Formula  Symmetry  System  Theory  Germanium-73 quadrupole coupling constant (QCC) [MHz]  net spin within the atom's Voronoi cell [electrons]
rutile germanium oxide  P4₂/mnm, No. 136  rhodium substitutional on germanium (RhGe), charge +1, spin 1, about D2h symmetry, nucleus: Ge with 6 O at 1.85 to 1.91 Å, 2.93 Å from the atom with the most spin, mean of 2 alike  r²SCAN on HSE06 geometries  18.2  -0.004